Calculated properties

MgCd<sub>3</sub>Se<sub>4</sub> (space group #215) was studied in r2SCAN, where its modulus of rigidity (Hill average) equals 15.86 GPa, its Young's modulus (Voigt–Reuss–Hill average) equals 43.12 GPa, its single-crystal elastic constant C11 equals 63.00 GPa, its single-crystal elastic constant C12 equals 45.23 GPa and its single-crystal elastic constant C44 equals 23.35 GPa.

Within PET-MAD-S 1.6 (machine-learned potential), Ta2WCN2 (space group Cm) is found to have a modulus of rigidity (Hill average) of 196.1 GPa, a Young's modulus (Voigt–Reuss–Hill average) of 476.3 GPa, a Poisson's ratio (Hill) of 0.214, an isotropic aggregate V<sub>P</sub> of 5.977 km s⁻¹, a shear sound speed (polycrystalline) of 3.604 km s⁻¹ and a θ<sub>D</sub> from the mean sound velocity of 537.8 K.

MgIn<sub>3</sub>Sc<sub>4</sub>Ni<sub>2</sub> (space group #38) was studied in MACE-MPA-0 (machine-learned potential), where its modulus of rigidity (Hill average) equals 26.47 GPa, its Young's modulus (Voigt–Reuss–Hill average) equals 69.73 GPa, its frequency of the highest optical mode at Γ in the computed cell equals 217.6 cm-1, its mixing enthalpy with respect to I4/mmm Mg<sub>2</sub>Sc<sub>2</sub>Ni and I4/mmm In<sub>2</sub>Sc<sub>2</sub>Ni equals -36.42 meV per atom, its Poisson's ratio (Hill) equals 0.317 and its isotropic aggregate V<sub>P</sub> equals 4.250 km s⁻¹.

RbKCsRhH<sub>6</sub> (space group #156) was studied in PET-OMAD-S (machine-learned potential), where its modulus of rigidity (Hill average) equals 8.00 GPa, its Young's modulus (Voigt–Reuss–Hill average) equals 19.35 GPa, its single-crystal elastic constant C11 equals 22.48 GPa, its single-crystal elastic constant C12 equals 8.64 GPa, its single-crystal elastic constant C13 equals 2.08 GPa and its single-crystal elastic constant C33 equals 29.27 GPa.

MgScNO (space group #51) was studied in SevenNet-0 (machine-learned potential), where its modulus of rigidity (Hill average) equals 58.37 GPa, its Young's modulus (Voigt–Reuss–Hill average) equals 153.1 GPa, its Poisson's ratio (Hill) equals 0.311, its isotropic aggregate V<sub>P</sub> equals 8.073 km s⁻¹, its shear sound speed (polycrystalline) equals 4.228 km s⁻¹ and its θ<sub>D</sub> from the mean sound velocity equals 604.8 K.

ThAg2Br6 (space group P-31m, trigonal) was studied in MACE-MPA-0+D3(BJ) (machine-learned potential), where its modulus of rigidity (Hill average) equals 7.10 GPa, its Young's modulus (Voigt–Reuss–Hill average) equals 18.81 GPa, its single-crystal elastic constant C11 equals 27.41 GPa, its single-crystal elastic constant C12 equals 11.28 GPa, its single-crystal elastic constant C13 equals 11.84 GPa and its single-crystal elastic constant C33 equals 36.54 GPa.

Cs2ZrBrCl5 (space group Cm) was studied in PET-OMAD-S (machine-learned potential), where its modulus of rigidity (Hill average) equals 6.28 GPa, its Young's modulus (Voigt–Reuss–Hill average) equals 16.14 GPa, its frequency of the highest optical mode at Γ in the computed cell equals 307.0 cm-1, its mixing enthalpy with respect to P-3m1 Cs<sub>2</sub>ZrCl<sub>6</sub> and P-3m1 Cs<sub>2</sub>ZrBr<sub>6</sub> equals 1.869 meV per atom, its Poisson's ratio (Hill) equals 0.284 and its isotropic aggregate V<sub>P</sub> equals 2.387 km s⁻¹.

Ti4C2GeCd (space group P-6m2) was studied in SevenNet-l3i5 (machine-learned potential), where its modulus of rigidity (Hill average) equals 59.23 GPa, its Young's modulus (Voigt–Reuss–Hill average) equals 151.3 GPa, its single-crystal elastic constant C11 equals 209.8 GPa, its single-crystal elastic constant C12 equals 74.45 GPa, its single-crystal elastic constant C13 equals 65.40 GPa and its single-crystal elastic constant C33 equals 189.3 GPa.

Within PET-OMat-S (machine-learned potential), YLaAgCu (space group #216) is found to have a modulus of rigidity (Hill average) of 15.86 GPa, a Young's modulus (Voigt–Reuss–Hill average) of 43.70 GPa, a single-crystal elastic constant C11 of 81.88 GPa, a single-crystal elastic constant C12 of 48.08 GPa, a single-crystal elastic constant C44 of 15.21 GPa and a Poisson's ratio (Hill) of 0.377.

ScPd<sub>5</sub>Sb (space group #123) was studied in SevenNet-l3i5 (machine-learned potential), where its modulus of rigidity (Hill average) equals 38.91 GPa, its Young's modulus (Voigt–Reuss–Hill average) equals 106.1 GPa, its single-crystal elastic constant C11 equals 167.4 GPa, its single-crystal elastic constant C12 equals 105.1 GPa, its single-crystal elastic constant C13 equals 115.9 GPa and its single-crystal elastic constant C33 equals 162.1 GPa.

CaHfN<sub>2</sub> (space group #122) was studied in MACE-MPA-0+D3(BJ) (machine-learned potential) (remark: doubtful: it relaxed to a cell whose proportions differ from the given one's by over 8%), where its modulus of rigidity (Hill average) equals 41.92 GPa, its Young's modulus (Voigt–Reuss–Hill average) equals 112.5 GPa, its single-crystal elastic constant C11 equals 167.4 GPa, its single-crystal elastic constant C12 equals 80.86 GPa, its single-crystal elastic constant C13 equals 106.3 GPa and its single-crystal elastic constant C33 equals 148.5 GPa.

Within PET-OMAD-S (machine-learned potential), BeCu<sub>2</sub>Br<sub>4</sub> (space group #121) is found to have a modulus of rigidity (Hill average) of 12.91 GPa, a Young's modulus (Voigt–Reuss–Hill average) of 33.72 GPa, a single-crystal elastic constant C11 of 39.25 GPa, a single-crystal elastic constant C12 of 19.00 GPa, a single-crystal elastic constant C13 of 26.14 GPa and a single-crystal elastic constant C33 of 43.29 GPa.

Mg<sub>2</sub>TiRh<sub>4</sub>In (space group #123) was studied in PET-OMat-S (machine-learned potential), where its modulus of rigidity (Hill average) equals 70.65 GPa, its Young's modulus (Voigt–Reuss–Hill average) equals 182.6 GPa, its single-crystal elastic constant C11 equals 244.9 GPa, its single-crystal elastic constant C12 equals 87.72 GPa, its single-crystal elastic constant C13 equals 107.7 GPa and its single-crystal elastic constant C33 equals 221.1 GPa.

Ti<sub>2</sub>W<sub>4</sub>CN<sub>5</sub> (space group #156) was studied in PET-OMat-S (machine-learned potential), where its modulus of rigidity (Hill average) equals 167.8 GPa, its Young's modulus (Voigt–Reuss–Hill average) equals 427.8 GPa, its single-crystal elastic constant C11 equals 578.4 GPa, its single-crystal elastic constant C12 equals 173.5 GPa, its single-crystal elastic constant C13 equals 180.4 GPa and its single-crystal elastic constant C33 equals 631.3 GPa.

GaBNAs (space group Amm2) was studied in PET-OMat-S+D3(BJ) (machine-learned potential), where its modulus of rigidity (Hill average) equals 26.89 GPa, its Young's modulus (Voigt–Reuss–Hill average) equals 73.19 GPa, its Poisson's ratio (Hill) equals 0.361, its isotropic aggregate V<sub>P</sub> equals 5.384 km s⁻¹, its shear sound speed (polycrystalline) equals 2.514 km s⁻¹ and its θ<sub>D</sub> from the mean sound velocity equals 330.8 K.

Within EAM (force field), Al<sub>2</sub>WMo (space group #225) (remark: doubtful: the cell is unstable against strain in DFT) is found to have a modulus of rigidity (Hill average) of 55.46 GPa, a Young's modulus (Voigt–Reuss–Hill average) of 150.4 GPa, a single-crystal elastic constant C11 of 229.9 GPa, a single-crystal elastic constant C12 of 147.0 GPa, a single-crystal elastic constant C44 of 67.40 GPa and a Poisson's ratio (Hill) of 0.356.

Within PET-MAD-S 1.6 (machine-learned potential), Rb4BiAsSb4 (space group Fmm2) (remark: doubtful: it relaxed to a cell whose proportions differ from the given one's by over 8%) is found to have a modulus of rigidity (Hill average) of 5.67 GPa, a Young's modulus (Voigt–Reuss–Hill average) of 14.51 GPa, a Poisson's ratio (Hill) of 0.280, an isotropic aggregate V<sub>P</sub> of 2.093 km s⁻¹, a shear sound speed (polycrystalline) of 1.156 km s⁻¹ and a θ<sub>D</sub> from the mean sound velocity of 109.0 K.

Within PBEsol, Cs<sub>2</sub>LiAg<sub>3</sub>Cl<sub>4</sub>I<sub>2</sub> (space group #1) is found to have a modulus of rigidity (Hill average) of 3.63 GPa, a Young's modulus (Voigt–Reuss–Hill average) of 9.68 GPa, a frequency of the highest optical mode at Γ in the computed cell of 420.6 cm-1, a mixing enthalpy with respect to P21/m CsLi<sub>2</sub>Cl<sub>2</sub>I and P21/m CsAg<sub>2</sub>Cl<sub>2</sub>I of 2.763 meV per atom, a Poisson's ratio (Hill) of 0.334 and an isotropic aggregate V<sub>P</sub> of 1.831 km s⁻¹.

Within PET-MAD-S 1.6 (machine-learned potential), NaAlS2 (space group P-3m1) is found to have a modulus of rigidity (Hill average) of 38.36 GPa, a Young's modulus (Voigt–Reuss–Hill average) of 95.41 GPa, a single-crystal elastic constant C11 of 143.0 GPa, a single-crystal elastic constant C12 of 46.69 GPa, a single-crystal elastic constant C13 of 17.91 GPa and a single-crystal elastic constant C33 of 116.0 GPa.

NiPtPb<sub>2</sub> (space group #164) was studied in SevenNet-0 (machine-learned potential), where its modulus of rigidity (Hill average) equals 27.09 GPa, its Young's modulus (Voigt–Reuss–Hill average) equals 73.95 GPa, its single-crystal elastic constant C11 equals 121.2 GPa, its single-crystal elastic constant C12 equals 74.78 GPa, its single-crystal elastic constant C13 equals 74.32 GPa and its single-crystal elastic constant C33 equals 132.4 GPa.

BeCdSn2As4 (space group I-42m) was studied in MACE-MPA-0 (machine-learned potential), where its modulus of rigidity (Hill average) equals 22.03 GPa, its Young's modulus (Voigt–Reuss–Hill average) equals 58.66 GPa, its single-crystal elastic constant C11 equals 80.18 GPa, its single-crystal elastic constant C12 equals 48.99 GPa, its single-crystal elastic constant C13 equals 48.22 GPa and its single-crystal elastic constant C33 equals 71.41 GPa.

Sc<sub>4</sub>PAsBi<sub>2</sub> (space group #10) was studied in PET-OMat-S (machine-learned potential), where its modulus of rigidity (Hill average) equals 29.49 GPa, its Young's modulus (Voigt–Reuss–Hill average) equals 77.70 GPa, its frequency of the highest optical mode at Γ in the computed cell equals 289.5 cm-1, its Poisson's ratio (Hill) equals 0.318, its isotropic aggregate V<sub>P</sub> equals 4.187 km s⁻¹ and its shear sound speed (polycrystalline) equals 2.164 km s⁻¹.

Within MACE-MPA-0 (machine-learned potential), TiRhCu<sub>2</sub> (space group #129) is found to have a modulus of rigidity (Hill average) of 36.29 GPa, a Young's modulus (Voigt–Reuss–Hill average) of 100.8 GPa, a single-crystal elastic constant C11 of 178.1 GPa, a single-crystal elastic constant C12 of 172.5 GPa, a single-crystal elastic constant C13 of 101.0 GPa and a single-crystal elastic constant C33 of 259.4 GPa.

Within PBEsol, NaLuAs<sub>2</sub>O<sub>7</sub> (space group #5) is found to have a modulus of rigidity (Hill average) of 35.65 GPa, a Young's modulus (Voigt–Reuss–Hill average) of 93.48 GPa, a Poisson's ratio (Hill) of 0.311, an isotropic aggregate V<sub>P</sub> of 5.122 km s⁻¹ and a shear sound speed (polycrystalline) of 2.682 km s⁻¹.